Calculated properties

ZrTiIr6 (Fm-3m, No. 225) (under uniaxial strain of +1.6% in the [001] direction, other dimensions fixed) was studied in revTPSS, where its density of states within about 0.2 eV of the Fermi level equals 0.744 states/eV per atom.